DFT results

* ferroelectric o-phase (Pca21) HfO₂ (111) layer between two grounded Ru (0001) contacts, 6 cation planes thick, hcp Ru strained to fit the film, abrupt single-domain model, polarization counted from cubic fluorite, with 1/2 N added for each outermost cation at its top interface, polarized toward the top interface, at the interface that the polarization points away from: r2SCAN+rVV10 (remark: not checked against measurements) areal number density of film O to electrode Ru contacts 11.1 per nm², d_min(O_film–Ru_electrode) 1.98 angstrom, ⟨d⟩ of O(film)–Ru(electrode) contacts 2.20 angstrom, areal number density of film Hf to electrode Ru contacts 33.4 per nm², d_min(Hf_film–Ru_electrode) 2.98 angstrom, ⟨d⟩ of Hf(film)–Ru(electrode) contacts 3.44 angstrom
* ferroelectric o-phase (Pca21) Hf₀.₅Zr₀.₅O₂ (111) layer between two grounded Ru (0001) contacts, 6 cation planes thick, ordered alloy, hcp Ru strained to fit the film, abrupt single-domain model, polarization counted from cubic fluorite, with Ge in place of all the outermost cations at its top interface, polarized toward the top interface, at the interface that the polarization points toward: r2SCAN+rVV10 (remark: not checked against measurements; the film became distorted at an interface; the film reconstructed here) areal number density of film O to electrode Ru contacts 13.3 per nm², d_min(O_film–Ru_electrode) 2.00 angstrom, ⟨d⟩ of O(film)–Ru(electrode) contacts 2.07 angstrom, areal number density of film Ge to electrode Ru contacts 15.5 per nm², d_min(Ge_film–Ru_electrode) 2.46 angstrom, ⟨d⟩ of Ge(film)–Ru(electrode) contacts 2.82 angstrom